formula & symmetry & functional & result \\
\hline
monoclinic HgZn$_{2}$S$_{3}$ & #5 & TASK & m$_{e}$* 0.34 m_e \\
cubic Lu$_{6}$In$_{2}$O & #225 & PET-OMAD-S (machine-learned potential) & bulk modulus K 71 GPa \\